| compound | space group | system | theory | remark | result |
|---|---|---|---|---|---|
| α-quartz O2Si | - | Ga_Si–P_Si, global-minimum configuration found for each charge state | HSE | the supercell may bias an open shell's anisotropy; not checked against measurements | ε(+1/0) − E_VBM at ΔV/V = -1.5% (hydrostatic) 0.480 eV; ε(+1/0) − E_VBM at ΔV/V = +1.5% (hydrostatic) 0.471 eV; Fermi level above EV at which the stable charge state changes between +1 and 0, with -2% biaxial strain in the (001) plane 0.495 eV; Fermi level above EV at which the stable charge state changes between +1 and 0, with +2% biaxial strain in the (001) plane 0.479 eV; (+1/0) charge transition level above the VBM at -1% strain under uniaxial stress along [100], most favorable defect orientation 0.479 eV; (+1/0) charge transition level above the VBM at +1% strain under uniaxial stress along [100], most favorable defect orientation 0.474 eV |
| gas-phase reaction LaCp2(iPr) → LaCp2 + iPr | - | - | PBE0-D3(BJ) | not checked against measurements | ΔS_rxn at 298 K and 1 bar 217 J/(mol K) |
| the reaction AlH(hfac)* → Al(hfac)* + H* on Al/Cu-terminated η2-CuAl(001) (axes b < c < a) | - | hfac: hexafluoroacetylacetonate | r2SCAN+rVV10//rev-vdW-DF2 | the same calculation in rev-vdW-DF2 missed its lab check | forward activation barrier from the adsorbed reactant 1.18 eV |
| single F atom on a pristine freestanding hexagonal SiO2 bilayer | - | at its landing site | r2SCAN+rVV10 | bonds of the sheet break open | guest–midplane distance 4.30 Å; Bader effective charge of F -0.84 e; magnetic moment of F inside the projector-augmented-wave sphere 0.00 μB; shortest distance between the guest F and the Si atoms of the sheet 1.58 Å; largest atomic shift in the 2D host lattice 1.11 Å |
| SiMe3Cl adsorbed on bare GaSb(110) | - | coverage 0.63 per nm², intact | HSE06-D3//r2SCAN+rVV10 | the same calculation in r2SCAN+rVV10 missed its lab check | adsorption energy (negative if bound) -0.76 eV |
| Si vacancy close to the interface between pseudomorphic Si and the underlying Si0.75Ge0.25(001) | - | 7.6 Å from interface 1 on the Si0.75Ge0.25 side, at a site with 1 Ge and 3 Si nearest neighbours | HSE | one site in one model; one charge is only metastable; this method missed its lab check | ε(+2/+1) − E_VBM, Si0.75Ge0.25 -0.12 eV; conduction band minimum of Si0.75Ge0.25 minus the (+2/+1) charge transition level 1.13 eV; +2/+1 CTL with respect to the VBM of Si 0.04 eV; thermodynamic transition level (+2/+1), energy below the conduction band minimum of Si 0.94 eV |
| ordered Hf0.5Zr0.5O2 | Pc, No. 7 | Sb_Hf, total spin moment of 0 μB in the +1 charge state and 1 μB in the 0 charge state | HISS + one-dimensional multiphonon theory with HSE06 coupling | one charge is never the lowest (negative U); from an extrapolated curve; other routes probably dominate; such values missed their lab check badly, and real capture can be far faster | electron capture cross-section σn at 300 K via direct multiphonon emission, defect charge q = +1 before capture 2.3e-14 cm² |
| R3m-phase InGaZnO4 doped on the In site at Te/(Te + In) = 11.1 at.% (1.4×10²¹ Te atoms/cm³) | - | gallium and zinc occupying different crystal layers, neutral dopant superlattice, r2SCAN cell parameters of the undoped host, site symmetry m (Cs), SOC excluded | HSE06 on r2SCAN geometries | this method missed its lab check; another form is close in energy, and other methods may prefer it | calculated band gap change of the undoped host at the same electron concentration in a jellium background -0.130 eV; upward shift of the absorption onset energy (pristine host, same electron density, uniform neutralising background) 1.257 eV; Drude effective mass of the pure host with as many conduction electrons on a homogeneous positive background 0.443 mₑ; bare plasma energy of the jellium-doped host at the same electron density 2.06 eV |
| non-crystalline InGaZnO4 carrying 6.9 OH per nm² of surface | - | N atom (in C6H19N3OTa; bonded to 2 C and Ta, and to Ga of the surface) of the adsorbed product of the step O-Ta(NMe2)4* + H2O → O-Ta(NMe2)3(OH)* + HNMe2 (earlier: Ta(NMe2)5 binds at O-H and loses NMe2 as HNMe2), adsorbed at a surface density of 0.86 × 10¹⁴ per cm² | r2SCAN ΔSCF on r2SCAN+rVV10 geometries | its lab check passed, but had no case like this; one small patch, and a learned potential made the glass; the surface is metastable, as it has a lower form; the product may have lower forms | N 1s BE (vs. E_vac of the adsorbate-free surface, one-point calibration to experiment) 403.19 eV |
| BN | - | N knock-on, hexagonal BN structure, bonded to 3 B, 192-atom cell at 0 K, at r2SCAN+rVV10's lattice, kicked about 3° off [11-20], 33° from pointing at a bonded neighbour, on a line that passes 0.1 Å from the N atom 2.5 Å ahead, one trajectory after a recoil of 32.6 eV | RPBE on r2SCAN geometries | not checked against measurements | total formation energy of the relaxed residual defects 9.48 eV |
| C6H6O binding to [TiO(H2O)5]²⁺ in water (giving [Ti(C6H5O)(OH)(H2O)4]²⁺ + H2O) | - | ligand, in any protonation state: phenolate | ωB97M-V/SMD//B3LYP-D4 with no outer waters | not checked against measurements, and ωB97M-V/SMD's mean absolute error on binding constants is 9.3 log units | log K value for the reaction at 25 °C -3.4; standard reaction free energy ΔG° at 25 °C 19.2 kJ mol⁻¹ |
| reaction Hf(CH3O)(MeCp)2(CH3)* → Hf(CH3O)(MeCp)(CH3)* + (MeCp)* on Si-terminated HfSi(210) (axes b < c < a) | - | - | harmonic transition-state theory on RPBE//rev-vdW-DF2 | DFT didn't follow the whole path; the reactant is unbound in this method, so this means little | log10(kf/s⁻¹) at 200 °C 4.9; log10(kf/s⁻¹) at 300 °C 6.6; log10(kf/s⁻¹) at 400 °C 7.8 |
| B3 (zinc blende) ZnO containing 4.17 at.% substitutional Na (cation-site basis) and 2.08% compensating V_O (O-site basis) | - | fully relaxed Zn46Na2O47 supercell, one special quasi-random structure | DFT-LDA | not checked against measurements | relative energy with respect to the wurtzite phase 14.8 meV per formula unit |
| SiH3Cl* → SiH3* + Cl* on Ru/Si-terminated CsCl-type RuSi(110) with 14.4 Si/nm² preadsorbed | - | supercell area of 0.97 nm² | harmonic transition-state theory on RPBE//rev-vdW-DF2 | - | log10 of the reactive sticking coefficient at 300 °C -13.8 |
| [Ni(NH3)4(H2O)2]³⁺(aq) | - | doublet state, octahedral geometry | B3LYP-D4/C-PCM with no outer waters | - | O–H bond length for the most positively charged H 0.972 Å; ZPVE 551.7 kJ mol⁻¹; co-ordination number of the nickel centre 6 |
| pristine GaN (10-10) facet | - | F atom (bonded to W, and to Ga of the surface; F-W 2.17 Å, F-surface Ga 1.92 Å) of intact adsorbed WF6, adsorbed at a surface density of 1.01 × 10¹⁴ per cm² | r2SCAN+rVV10 | partly dissociated, with a bond stretched by over 18% | height above the topmost non-hydrogen atom of the adsorbate-free surface 1.7 Å |
| WF6_ads + AlH2_ads → WF5_ads + AlH2F_ads over W(110) | - | - | optB88-vdW//rev-vdW-DF2 | the same calculation in rev-vdW-DF2 missed its lab check; an adsorbed state has a lower form, perhaps behind a barrier; the path may rise further; only an estimate, as no saddle converged | energy barrier measured from the isolated adsorbed reactants 1.04 eV |
| amorphous In-Zn oxide (In:Zn = 1:3) | - | O atom (of a hydroxyl; neighbours Zn at 2.04 Å (which has 4 O), Zn at 2.05 Å (4 O), In at 2.21 Å (6 O); H at 1.005 Å; 1.01 Å from the defect) at interstitial H (charge +1; as a hydroxyl; nearest metals Zn at 2.3 Å, Zn at 2.4 Å, In at 2.7 Å, Zn at 2.9 Å and Zn at 3.2 Å), 1 eV broadening, energy scale calibrated to ZnO's measured peak | r2SCAN with half a core hole | not checked against measurements; a learned potential made the glass; includes a lasting rearrangement of the glass | X-ray absorption cross-section σ at O K-edge peak 1 of 3 1.04 Mb; maximum cross-section σ_max of O K-edge absorption peak 2 of 3 1.47 Mb; absolute height of the 3rd of 3 oxygen K-edge absorption peaks 0.54 Mb |
| anatase O2Ti | - | V_Ti, total spin moment of 1 μB in the -3 charge state and 0 μB in the -4 charge state | HSE | one charge is never the lowest (negative U) | (−3/−4) CTL above the VBM 1.14 eV; (−3/−4) CTL below the CBM 2.53 eV |
| zinc blende AsGa | - | Ga_As–Ga_As, charge +1, spin 1/2, about Cs symmetry, nucleus: Ga with 2 As at 2.42 Å and 2 Ga at 2.43 to 2.63 Å, 2.63 Å from the atom with the most spin | HSE | the ground state is unsure; the isotropic part lacks core polarization | gallium-69 hyperfine parameter along the principal axis of weakest coupling -44.9 MHz; middle principal value of A(⁶⁹Ga) by magnitude -49.5 MHz; gallium-69 hyperfine parameter along the principal axis of strongest coupling -54.2 MHz |
| interstitial O near the interface of amorphous HfO2 on amorphous Al2O3 | - | 4.9 Å into the amorphous Al2O3 from interface 1, bonded to 2 Al + 1 O at charge 0, bonded to 3 Al at charge -2 | TASK | one site in one model; shallow levels aren't counted; the defect moves or rebonds away from this site; its depth differs with its charge | stable defect charge at EF − EV = 0, with EV that of a-HfO2 0.00 e; stable charge state with the Fermi level at the conduction band minimum of a-HfO2 -2 e |
| Ge monovacancy in the vicinity of the Si0.75Ge0.25(110)/SiO2 interface with Si0.75Ge0.25 epitaxially strained to Si | - | 8.7 Å from interface 1 on the Si0.75Ge0.25 side, at a site with 2 Ge and 2 Si nearest neighbours | TASK | one site in one model; the same calculation in HSE06 missed its lab check | effective Hubbard correlation energy U of the defect at charge +1 0.24 eV; effective Hubbard correlation energy U of the defect at charge 0 0.68 eV; effective Hubbard correlation energy U of the defect at charge -1 0.42 eV; effective Hubbard correlation energy U of the defect at charge -2 0.42 eV |
| diffusion of Pt along the fcc Ir Σ5 (210)[001] symmetric tilt GB | - | - | RPBE | the same calculation in r2SCAN missed its lab check | activation enthalpy of diffusion in the [001] direction, including any defect formation enthalpy 2.82 eV; activation enthalpy of diffusion in the [1-20] direction, including any defect formation enthalpy 2.95 eV; activation energy in the easiest direction minus the bulk value -1.08 eV; activation energy in the easiest direction minus the bulk value, plus the segregation energy -1.56 eV |
| amorphous phase of In-Ga-Zn-O with 1:1:2 cation stoichiometry | - | O atom (bonded to 3 In and 1 Zn; 3.51 Å from the defect) at interstitial H (charge +1; as a hydroxyl; nearest metals Ga at 2.5 Å, In at 2.6 Å, In at 2.7 Å, Ga at 2.9 Å and Zn at 3.0 Å) | HSE06 on r2SCAN geometries | such values missed their lab check; a learned potential made the glass | oxygen-17 quadrupolar coupling C_Q -2.65 MHz |